With LDA, we obtain for the (11$\bar{2}$0) facet of SnMgSSe (R3m, rhombohedral) (7.8 Å thick) an electron affinity of 3.67 eV.
Calculations on the (100) surface of HInO2 (Pmn21) (16.7 Å film) with r2SCAN+rVV10 yield an electron affinity of 4.39 eV.
With LDA, we obtain for the (001) surface of B-Ta2O5 (C2/c) (13.4 Å film) an electron affinity of 5.96 eV. In the lab, Ta2O5 (phase not stated) shows an electron affinity of 3.3 eV.
Calculations on the (11$\bar{2}$0) facet of barium sulphide (P6$_3$/mmc, hexagonal) (10.9 Å thick) with PBE yield an electron affinity of 2.20 eV. Measurements on BaS (cubic, Fm-3m) find an electron affinity of 0.84 eV (800 K).